Simulation summary

Within r2SCAN+rVV10, NaTl$_{3}$Se$_{4}$ [P2/c] is found to have a density of 7.69 g/cm³, an energy above competing phases of 18 meV/atom, a cohesive energy of 2.88 eV/atom and a states at Fermi level of 0.23 per eV per atom.
Within r2SCAN, Cu$_{2}$ZnSnS$_{4}$ [I-4] is found to have a density of 4.60 g/cm³, an energy above competing phases of 2 meV/atom and a cohesive energy of 3.62 eV/atom. In the lab, Cu2ZnSnS4 (I-4) shows a density of 4.564 g/cm³ (kesterite, 300 K, X-ray).